monoclinic Ti3NbO8 [Cm] by DFT-r2SCAN -> density of states within about 0.4 eV of the Fermi level 0.526 states/eV per atom
Sr8PtBi5 [I-4], neutral Bi vacancy (site 1 of 2), 28-atom cell by DFT-HSE06 -> density of states within about 0.4 eV of the Fermi level 0.180 states/eV per atom
face-centered cubic Au, substitutional niobium, 1 in 27 by LDA (VWN) -> density of states within about 0.4 eV of the Fermi level 0.497 states/eV per atom
monoclinic Pt2SnVSe8 [P2/m] by DFT-r2SCAN -> density of states within about 0.4 eV of the Fermi level 0.340 states/eV per atom, spin polarisation near the Fermi level 41.13 %, largest spin moment on one atom 1.682 μB
trigonal Ge9Si2C [P3m1], tin on the silicon site (site 2 of 2), 1 in 6 by DFT-r2SCAN -> density of states within about 0.4 eV of the Fermi level 0.087 states/eV per atom
hexagonal Ga2Rh3La [P6/mmm], barium on the lanthanum site, 1 in 6 by AM05 -> density of states within about 0.4 eV of the Fermi level 0.503 states/eV per atom
HT-TiPtGe [Pnma] by DFT-PBEsol -> density of states within about 0.4 eV of the Fermi level 0.460 states/eV per atom, shear modulus (Hill average) 82.52 GPa, Young's modulus (Hill average) 216.2 GPa, Poisson's ratio (Hill average) 0.310, longitudinal speed of sound in a polycrystal 5.122 km/s, transverse speed of sound in a polycrystal 2.689 km/s
rhombohedral Ga4PtRu3 [R-3m], neutral ruthenium monovacancy (14-fold site), 32-atom cell by DFT-HSE06 -> density of states within about 0.4 eV of the Fermi level 0.263 states/eV per atom
monoclinic Au5Pd [P2/m] by optB86b-vdW -> density of states within about 0.4 eV of the Fermi level 0.301 states/eV per atom
monoclinic Pd4Mg8Ca [C2/m], silver on the palladium site, 1 in 8 by v2-sregTM -> density of states within about 0.4 eV of the Fermi level 0.437 states/eV per atom
orthorhombic Ni3RuV4Zr4 [Amm2], neutral ruthenium antisite on the zirconium site (next to 6 Ni, 1 Ru, 5 V and 4 Zr), 36-atom cell by SOGGA -> density of states within about 0.4 eV of the Fermi level 1.118 states/eV per atom
monoclinic Sn4Fe3 [C2/m] by DFT-PBEsol -> density of states within about 0.4 eV of the Fermi level 0.703 states/eV per atom, largest spin moment on one atom 2.097 μB
A15 V3Pt [Pm-3n], Al substituting for Pt, 25% Al by r2SCAN+SOC -> density of states within about 0.4 eV of the Fermi level 0.992 states/eV per atom
tetragonal SnGaMg5 [P4/mmm], mercury on the gallium site, 1 in 8 by optB88-vdW (remark: doubtful) -> density of states within about 0.4 eV of the Fermi level 0.285 states/eV per atom
tetragonal Al2InTi3 [P4/mmm], niobium on the titanium site (next to 8 Al and 4 Ti), 1 in 12 by DFT-r2SCAN -> density of states within about 0.4 eV of the Fermi level 0.742 states/eV per atom
cubic AlCo2Ta [Fm-3m], copper on the aluminum site, 1 in 8 by GAM -> density of states within about 0.4 eV of the Fermi level 0.441 states/eV per atom, spin polarisation near the Fermi level 37.73 %, net spin moment of the cell 14 μB, largest spin moment on one atom 1.040 μB
orthorhombic GaZn3Pd2Ir4Fe2Ti4 [Fmm2] by DFT-r2SCAN -> density of states within about 0.4 eV of the Fermi level 0.276 states/eV per atom, energy of mixing from Ti2FeIr2PdZn2 and Ti2FeIr2PdGa2 in the P-4m2 structure -9.355 meV/atom
orthorhombic V2Ti3HfSi4Ge2 [Pmm2] by DFT (LDA) -> density of states within about 0.4 eV of the Fermi level 0.694 states/eV per atom
trigonal Al3PdSc3Si2 [P31m], tin on the silicon site, 1 in 6 by r2SCAN-L (remark: doubtful: the average over energy may be far from the value at the Fermi level itself, and can even change the other way) -> density of states within about 0.4 eV of the Fermi level 0.437 states/eV per atom
tetragonal SnLaSe [I4/mmm], neutral interstitial tin, 30-atom cell by DFT-r2SCAN -> density of states within about 0.4 eV of the Fermi level 0.253 states/eV per atom
TiMo3Si2C6 [P3m1], N substituting for C (site 5 of 6), 1 in 24 by DFT-r2SCAN (remark: doubtful: the cells may differ in a second way, such as a distortion that only some of them made, so their differences needn't come from the stated change) -> density of states within about 0.4 eV of the Fermi level 0.397 states/eV per atom
monoclinic V2Cu2MgO8 [C2/m], phosphorus on the oxygen site (next to 2 Cu and 1 V), 1 in 16 by DFT-r2SCAN (remark: not the ground state) -> density of states within about 0.4 eV of the Fermi level 0.210 states/eV per atom, spin polarisation near the Fermi level -57.36 %, net spin moment of the cell 1.002 μB, largest spin moment on one atom 0.500 μB
tetragonal In9La2Ca [P4/mmm] by AM05 -> density of states within about 0.4 eV of the Fermi level 0.525 states/eV per atom
rhombohedral Hf5N4 [R-3m], titanium on the hafnium site (site 1 of 3), 1 in 20 by DFT-PBEsol -> density of states within about 0.4 eV of the Fermi level 0.447 states/eV per atom
Mg4CuIn [C2/c], Sn substituting for Mg (13-fold site), 1 in 16 by optB88-vdW -> density of states within about 0.4 eV of the Fermi level 0.381 states/eV per atom
MgHfFe4 [F-43m], Ti substituting for Hf, 1 in 4 by DFT-PBEsol (remark: doubtful) -> density of states within about 0.4 eV of the Fermi level 0.842 states/eV per atom, spin polarisation near the Fermi level 2.92 %, net spin moment of the cell 22.33 μB, largest spin moment on one atom 1.578 μB
Co4InSe8 [I-4m2], Te substituting for Se (3-fold site), 1 in 16 by DFT-HSE06 -> density of states within about 0.4 eV of the Fermi level 0.261 states/eV per atom
Y2Pd2Al [P4/mbm], neutral H interstitial, 30-atom cell by DFT-PBEsol -> density of states within about 0.4 eV of the Fermi level 0.620 states/eV per atom
delta′-Ti2N, sulfur on the nitrogen site, 1 in 10 by DFT-PBEsol -> density of states within about 0.4 eV of the Fermi level 0.501 states/eV per atom
monoclinic Pt7Nb [C2/m], neutral niobium antisite on the platinum site (next to 3 Nb and 9 Pt), 32-atom cell by HSE12 -> density of states within about 0.4 eV of the Fermi level 0.459 states/eV per atom
tetragonal Rh3MnTi4 [P4/mmm] by DFT-PBEsol -> density of states within about 0.4 eV of the Fermi level 0.843 states/eV per atom
monoclinic ZnRhCa [C2/m] by rev-vdW-DF2 -> density of states within about 0.4 eV of the Fermi level 0.601 states/eV per atom